Formula, Space group, System, Theory, Remark, Result
AlGa3BN5, "R3m, #160", -, PET-OMAD-S (machine-learned potential), -, C44 92.12 GPa; isotropic Poisson ratio (VRH) 0.326; Vickers hardness predicted by an empirical model 12.19 GPa; longitudinal acoustic velocity (polycrystalline average) 7.742 km/s; polycrystalline transverse sound velocity 3.937 km/s; Debye characteristic temperature from elastic data 607.6 K
Lu2CN2O2, "P6_3/mmc, #194", -, MACE-MPA-0 (machine-learned potential), doubtful: the cell is unstable against strain in DFT, C44 41.82 GPa; isotropic Poisson ratio (VRH) 0.341
Ga4RhLaSi2, "P4/mmm, #123", cell parameters taken from LaRhAl4Si2, PET-MAD-S 1.6 (machine-learned potential), -, C44 50.02 GPa; isotropic Poisson ratio (VRH) 0.307; longitudinal acoustic velocity (polycrystalline average) 4.682 km/s; polycrystalline transverse sound velocity 2.472 km/s; Debye characteristic temperature from elastic data 313.9 K
In4Y6CdMg, "P4/mmm, #123", -, MACE-MPA-0 (machine-learned potential), -, C44 40.29 GPa; isotropic Poisson ratio (VRH) 0.312; longitudinal acoustic velocity (polycrystalline average) 3.884 km/s; polycrystalline transverse sound velocity 2.032 km/s; Debye characteristic temperature from elastic data 226.0 K